Computed values

Calculations on tetragonal Ti₂IrCuSn₂ [I4̄2d] (element: Sn) with r2SCAN, harmonic yield a 1D u_rms(Sn) at 298 K (r2SCAN) of 0.069 Å.